DFT results

LaNiO2(O2) (space group P-1, triclinic) was studied in r²SCAN+U, where its density equals 5.62 g/cc and its signed distance to the hull of all other phases (positive above) equals 169 meV per atom.
ScTaC (space group P-3m1, trigonal) was studied in r²SCAN, where its density equals 8.54 g/cc, its signed distance to the hull of all other phases (positive above) equals 5 meV per atom and its total density of states (TDOS) at E_F equals 0.36 per eV per atom.
Within r²SCAN, ScNi2Ge (space group P63/mmc, hexagonal) is found to have a density of 6.91 g/cc, a signed distance to the hull of all other phases (positive above) of 25 meV per atom, an E_coh of 4.93 eV per atom and a total density of states (TDOS) at E_F of 0.50 per eV per atom.
Ba3Cr2S6 (space group R-3c) was studied in r²SCAN, where its density equals 4.48 g/cc, its signed distance to the hull of all other phases (positive above) equals 26 meV per atom and its E_coh equals 4.60 eV per atom.
Ag2HgGeTe4 (space group I-4, tetragonal) was studied in r²SCAN, where its density equals 6.42 g/cc, its signed distance to the hull of all other phases (positive above) equals -10 meV per atom and its E_coh equals 2.52 eV per atom.
In the lab, CoCr2O4 (Fd-3m) shows a density of 5.14 g/cm³ (cubic). spinel CoCr2O4 (space group Fd-3m) was studied in r²SCAN, where its density equals 5.24 g/cc, its signed distance to the hull of all other phases (positive above) equals -42 meV per atom and its E_coh equals 5.42 eV per atom.
Mg2HgZnS4 (space group I-42m, tetragonal) was studied in r²SCAN, where its density equals 4.08 g/cc, its signed distance to the hull of all other phases (positive above) equals 28 meV per atom and its E_coh equals 3.25 eV per atom.
Sc4AsSe3 (space group Pm-3m, cubic) was studied in r²SCAN, where its density equals 5.02 g/cc, its signed distance to the hull of all other phases (positive above) equals 20 meV per atom, its E_coh equals 5.10 eV per atom and its total density of states (TDOS) at E_F equals 0.51 per eV per atom.
LaNiOs (space group Imma, orthorhombic) was studied in r²SCAN, where its density equals 12.00 g/cc, its signed distance to the hull of all other phases (positive above) equals 0 meV per atom, its E_coh equals 5.77 eV per atom and its total density of states (TDOS) at E_F equals 0.66 per eV per atom.
LiSiB (space group P63mc, hexagonal) was studied in r²SCAN+rVV10, where its density equals 2.46 g/cc, its signed distance to the hull of all other phases (positive above) equals 100 meV per atom and its E_coh equals 4.36 eV per atom.
Within optB86b-vdW, TaWS4 (space group P-6m2, hexagonal) is found to have a density of 7.36 g/cc, a signed distance to the hull of all other phases (positive above) of 16 meV per atom and a total density of states (TDOS) at E_F of 0.40 per eV per atom.
Within r²SCAN, CaCdZn2O4 (space group I-42m) is found to have a density of 5.11 g/cc, a signed distance to the hull of all other phases (positive above) of 116 meV per atom and an E_coh of 3.99 eV per atom.
Within r²SCAN+U, Ag2CuP4O12 (space group C2/c, monoclinic) is found to have a density of 4.06 g/cc and a signed distance to the hull of all other phases (positive above) of 0 meV per atom.
Within r²SCAN, Ag4CuBr5 (space group R3m, rhombohedral) is found to have a density of 5.22 g/cc, a signed distance to the hull of all other phases (positive above) of 47 meV per atom and an E_coh of 2.60 eV per atom.
Experimentally, K2Sn2O3 (R-3m) has a density of 3.98 g/cm³ (rhombohedral). rhombohedral K2Sn2O3 was studied in r²SCAN+rVV10, where its density equals 4.16 g/cc, its signed distance to the hull of all other phases (positive above) equals 8 meV per atom and its E_coh equals 4.10 eV per atom.
YAuO2 (space group P63/mmc, hexagonal) was studied in r²SCAN, where its density equals 7.99 g/cc, its signed distance to the hull of all other phases (positive above) equals 56 meV per atom and its E_coh equals 5.73 eV per atom.
Within r²SCAN, LaPdGa6 (space group P4/mmm, tetragonal) is found to have a density of 7.26 g/cc, a signed distance to the hull of all other phases (positive above) of -19 meV per atom, an E_coh of 3.71 eV per atom and a total density of states (TDOS) at E_F of 0.29 per eV per atom.
Co2Al2Si (space group P-3m1, trigonal) was studied in r²SCAN, where its density equals 5.26 g/cc, its signed distance to the hull of all other phases (positive above) equals 31 meV per atom, its E_coh equals 4.71 eV per atom and its total density of states (TDOS) at E_F equals 0.59 per eV per atom.
Within r²SCAN, Ba2IrAu (space group P-3m1) is found to have a density of 8.82 g/cc, a signed distance to the hull of all other phases (positive above) of 72 meV per atom, an E_coh of 4.14 eV per atom and a total density of states (TDOS) at E_F of 0.29 per eV per atom.
Within r²SCAN, Sc2HfN3 (space group Immm) is found to have a density of 7.53 g/cc, a signed distance to the hull of all other phases (positive above) of -3 meV per atom, an E_coh of 6.96 eV per atom and a total density of states (TDOS) at E_F of 0.18 per eV per atom.
Ni15RhGe4 (space group P4/mmm, tetragonal) was studied in r²SCAN, where its density equals 9.49 g/cc, its signed distance to the hull of all other phases (positive above) equals 38 meV per atom, its E_coh equals 4.71 eV per atom and its total density of states (TDOS) at E_F equals 0.68 per eV per atom.
Within r²SCAN, LaAg2Si2 (space group I4/mmm, tetragonal) is found to have a density of 6.90 g/cc, a signed distance to the hull of all other phases (positive above) of -29 meV per atom and a total density of states (TDOS) at E_F of 0.25 per eV per atom.
V2MoRu (space group Fm-3m) was studied in r²SCAN, where its density equals 9.02 g/cc, its signed distance to the hull of all other phases (positive above) equals -25 meV per atom, its E_coh equals 5.61 eV per atom and its total density of states (TDOS) at E_F equals 0.34 per eV per atom.
Within r²SCAN, BaPt2 (space group Fd-3m) is found to have a density of 13.74 g/cc, a signed distance to the hull of all other phases (positive above) of -44 meV per atom, an E_coh of 5.33 eV per atom and a total density of states (TDOS) at E_F of 0.46 per eV per atom.
YMo2Co10 (space group Immm, orthorhombic) was studied in r²SCAN, where its density equals 8.72 g/cc, its signed distance to the hull of all other phases (positive above) equals 91 meV per atom, its E_coh equals 4.78 eV per atom and its total density of states (TDOS) at E_F equals 0.87 per eV per atom.
ZrTiC (space group C2/m, monoclinic) was studied in r²SCAN, where its density equals 5.49 g/cc, its signed distance to the hull of all other phases (positive above) equals 49 meV per atom, its E_coh equals 6.70 eV per atom and its total density of states (TDOS) at E_F equals 0.64 per eV per atom.
Within r²SCAN, Cr3BO6 (space group Pnma, orthorhombic) is found to have a density of 4.77 g/cc, a signed distance to the hull of all other phases (positive above) of 20 meV per atom and an E_coh of 5.83 eV per atom.
Na2PdC2 (space group P-3m1, trigonal) was studied in r²SCAN+rVV10, where its density equals 3.33 g/cc, its signed distance to the hull of all other phases (positive above) equals 43 meV per atom and its E_coh equals 4.42 eV per atom.
Experiment gives ScAlO3 (Pnma) a density of 4.28 g/cm³ (perovskite). Within r²SCAN+rVV10, ScAlO3 perovskite (space group Pnma, orthorhombic) is found to have a density of 4.33 g/cc, a signed distance to the hull of all other phases (positive above) of 3 meV per atom and an E_coh of 6.93 eV per atom.
Within r²SCAN, Mn3Ni (space group P-4m2, tetragonal) is found to have a density of 7.12 g/cc, a signed distance to the hull of all other phases (positive above) of 30 meV per atom, an E_coh of 3.70 eV per atom and a total density of states (TDOS) at E_F of 0.69 per eV per atom.
Ca2GeSiN4 (space group I-42m, tetragonal) was studied in r²SCAN, where its density equals 3.76 g/cc, its signed distance to the hull of all other phases (positive above) equals 361 meV per atom and its E_coh equals 4.75 eV per atom.
BaBe13 (space group Fm-3c, cubic) was studied in r²SCAN, where its density equals 2.81 g/cc, its signed distance to the hull of all other phases (positive above) equals 36 meV per atom, its E_coh equals 3.64 eV per atom and its total density of states (TDOS) at E_F equals 0.11 per eV per atom.